Calculated properties

Within LDA, Al<sub>2</sub>O<sub>3</sub>(10-10) [P6<sub>3</sub>/mmc, #194] (5.2 Å film) (remark: doubtful: it includes the strain energy of another functional's geometry) is found to have a surface energy of 1.54 J/m2. As measured, Al2O3 (phase not stated) has a mean surface energy of 0.905 J/m² (face).

Within r2SCAN, C40 TaSi<sub>2</sub>(11-20) (3.2 Å film) is found to have a surface energy of 2.12 J/m2.

The (001) surface of Cu2Al [I41/amd] (16.7 Å film) was studied in r2SCAN, where its surface energy equals 1.61 J/m2.

Within HSE06, Nb<sub>2</sub>Sn<sub>3</sub>(001) [Cmce, #64] (10.6 Å film) (remark: doubtful: it includes the strain energy of another functional's geometry) is found to have a surface energy of 1.48 J/m2.

Within PET-OMat-S (machine-learned potential), Sc<sub>2</sub>Ir<sub>3</sub>Zn(11-20) [P-3m1, #164] (13.3 Å film) is found to have a surface energy of 1.76 J/m2.

Cs<sub>2</sub>NaMnH<sub>6</sub>(11-20) [P-3m1, #164] (12.4 Å film) was studied in HSE06, where its surface energy equals 0.22 J/m2.

Within r2SCAN, SrAuGa<sub>2</sub>Sn(010) [Imm2, #44] (9.3 Å film) is found to have a surface energy of 0.69 J/m2.

Within BLYP, Ta<sub>2</sub>W<sub>3</sub>Mo<sub>2</sub>(10-11) [R-3m, #166] (11.4 Å film) (remark: doubtful: it includes the strain energy of another functional's geometry) is found to have a surface energy of 2.48 J/m2.

Sc<sub>2</sub>S<sub>2</sub>Te(010) [Immm, #71] (10.1 Å film) was studied in LDA (remark: doubtful: it includes the strain energy of another functional's geometry), where its surface energy equals 0.52 J/m2.

Within PBEsol, the (11-20) surface of AlGaN2 [P3m1] (4.7 Å film) is found to have a surface energy of 2.22 J/m2.

Fr<sub>2</sub>Ni<sub>3</sub>Te<sub>4</sub>(110) [Fmmm, #69] (5.7 Å film) was studied in BEEF-vdW (remark: doubtful: it includes the strain energy of another functional's geometry), where its surface energy equals 0.44 J/m2.

PdCu<sub>3</sub>Ga<sub>3</sub>(0001) [P6<sub>3</sub>/m, #176] (4.2 Å film) was studied in PET-OMAD-S (machine-learned potential), where its surface energy equals 1.06 J/m2.

Within SevenNet-0 (machine-learned potential), Sc<sub>5</sub>MnCu<sub>4</sub>(110) [P4/mmm, #123] (6.7 Å film) is found to have a surface energy of 1.11 J/m2.

ScAu<sub>5</sub>(010) [C2/m, #12] (6.1 Å film) was studied in PET-MAD-S 1.6 (machine-learned potential), where its surface energy equals 1.28 J/m2.

ZrCd<sub>3</sub>(111) [Pm-3m, #221] (15.0 Å film) was studied in r2SCAN, where its surface energy equals 1.13 J/m2.

Sr<sub>4</sub>Ag(010) [Fdd2, #43] (7.5 Å film) was studied in HSE06 (remark: doubtful: it includes the strain energy of another functional's geometry), where its surface energy equals 0.41 J/m2.

Within rMS-RPBEl, Zr<sub>3</sub>TaSi<sub>2</sub>(110) [Fmm2, #42] (4.5 Å film) (remark: doubtful: it includes the strain energy of another functional's geometry) is found to have a surface energy of 2.04 J/m2.

The (11-20) surface of SrTa2O6 [P-31m] (7.9 Å film) was studied in HSE06, where its surface energy equals 0.97 J/m2.

Within MACE-MPA-0 (machine-learned potential), Mg<sub>3</sub>SSe<sub>2</sub>(010) [Cc, #9] (18.6 Å film) is found to have a surface energy of 0.50 J/m2.

Within PET-MAD-S 1.6 (machine-learned potential), BSi<sub>2</sub>As(110) [I-42d, #122] (5.4 Å film) is found to have a surface energy of 1.51 J/m2.

Zr<sub>2</sub>Pt<sub>2</sub>GaBi(110) [I-42d, #122] (6.7 Å film) was studied in HSEsol+SOC (remark: doubtful: it includes the strain energy of another functional's geometry), where its surface energy equals 1.85 J/m2.

The (11-20) surface of Cd5S4Se [R-3m] (7.7 Å film) was studied in MACE-MPA-0 (machine-learned potential), where its surface energy equals 0.44 J/m2.

The (010) surface of Ag2InSe2S [Cc] (18.7 Å film) was studied in HSE06 (remark: doubtful: it includes the strain energy of another functional's geometry), where its surface energy equals 0.35 J/m2.

Within LDA, Pt<sub>2</sub>PdCu<sub>3</sub>(110) [P4/mmm, #123] (7.7 Å film) (remark: doubtful: it includes the strain energy of another functional's geometry) is found to have a surface energy of 2.40 J/m2.